DFT results

According to OFR2, La2IrO5 (I4/m) (+1.6% biaxial strain in the (100) plane) has an electronic density of states near the Fermi level (within about 0.4 eV) of 0.628 states/eV per atom.
At the N12 level, Mo3ReS6Te2 (Imm2) (+1.5% biaxial strain in the (010) plane) shows an electronic density of states near the Fermi level (within about 0.4 eV) of 0.367 states/eV per atom.
According to DFT (LDA), PtTaTe5 (Cmcm, #63) has an electronic density of states near the Fermi level (within about 0.4 eV) of 0.294 states/eV per atom.
At the N12 level, ordered ZrV2MoSi1.5Ge0.5 (C2, #5) shows an electronic density of states near the Fermi level (within about 0.4 eV) of 1.006 states/eV per atom.
According to TM, Sb2O5 (Pbam) has an electronic density of states near the Fermi level (within about 0.4 eV) of 0.093 states/eV per atom and a ΔE (vs. C2/c phase) of 83.86 meV atom⁻¹.
According to hybrid DFT (HSE06), ordered SrNiSn0.5Si1.5 (Cm, #8) has an electronic density of states near the Fermi level (within about 0.4 eV) of 0.318 states/eV per atom.
According to BEEF-vdW, P4PdSn3 (Pc, #7) has an electronic density of states near the Fermi level (within about 0.4 eV) of 0.276 states/eV per atom.
At the SCAN+rVV10 level, N2TaY (P3m1, #156) (P3m1 ordering, 25% unlike pairs) shows an electronic density of states near the Fermi level (within about 0.4 eV) of 0.239 states/eV per atom.